DFT results

compound; symmetry; method; result
CuPdTi4; P4/mmm; DFT (r2SCAN); "density 6.392 g/cm³; mean distance to the nearest neighbour 2.738 Å; lattice constant a 2.926 Å; lattice constant c 10.97 Å; mean distance from the Ti site to its 13 nearest neighbours 2.879 Å"
CuHg2GaSe4; Cm; DFT (r2SCAN); "density 6.917 g/cm³; mean distance to the nearest neighbour 2.473 Å; lattice constant a 15.47 Å; lattice constant b 4.131 Å; lattice constant c 7.140 Å; β of the conventional cell 116.5 °"
InAlBi2; Pmn21; DFT (PBEsol); "density 6.675 g/cm³; mean distance to the nearest neighbour 2.784 Å"
Ga2CdAsPO7; R3; hybrid DFT (HSE06); "density 4.421 g/cm³; mean distance to the nearest neighbour 1.772 Å; lattice constant a 5.093 Å; lattice constant c 23.56 Å; mean distance from the Cd site to its 6 nearest neighbours 2.399 Å"
RhYLiSb; F-43m; DFT (r2SCAN); "density 7.336 g/cm³; mean distance to the nearest neighbour 2.867 Å; lattice constant a 6.621 Å; mean distance from the Y site to its 8 nearest neighbours 2.867 Å"
ordered Mg0.5Zn0.5S0.75Te0.25; R3m; hybrid DFT (HSE06); "density 3.571 g/cm³; mean distance to the nearest neighbour 2.419 Å; lattice constant a 4.023 Å; lattice constant c 40.13 Å; mean distance from the Zn site to its 4 nearest neighbours 2.405 Å"
MnAl6Ge2; P-62m; DFT (r2SCAN); "density 4.238 g/cm³; mean distance to the nearest neighbour 2.507 Å; lattice constant a 6.865 Å; lattice constant c 3.476 Å; mean distance from the Ge site to its 9 nearest neighbours 2.731 Å"
Ni6Pd4Co3Fe; Pm; DFT (r2SCAN); "density 9.836 g/cm³; mean distance to the nearest neighbour 2.493 Å; lattice constant a 4.478 Å; lattice constant b 2.614 Å; lattice constant c 14.67 Å; β of the conventional cell 96.51 °"
HgHF; P4/nmm; DFT (r2SCAN); "density 9.968 g/cm³; mean distance to the nearest neighbour 2.251 Å; lattice constant a 3.839 Å; lattice constant c 4.987 Å; mean distance from the Hg site to its 8 nearest neighbours 2.300 Å"
Pt3B2; Imma; DFT (r2SCAN); "density 15.87 g/cm³; mean distance to the nearest neighbour 2.150 Å; lattice constant a 3.153 Å; lattice constant b 5.435 Å; lattice constant c 14.82 Å; mean distance from the Pt site to its first shell of neighbours 2.227 Å"
CaCo2AsP; I4mm; DFT (PBEsol); "density 5.979 g/cm³; mean distance to the nearest neighbour 2.381 Å; lattice constant a 3.863 Å; lattice constant c 9.822 Å; mean distance from the Ca site to its 16 nearest neighbours 3.075 Å"
BiSF; P4/nmm; hybrid DFT (HSE06); "density 8.081 g/cm³; mean distance to the nearest neighbour 2.642 Å; lattice constant a 3.916 Å; lattice constant c 6.969 Å; mean distance from the Bi site to its 4 nearest neighbours 2.570 Å"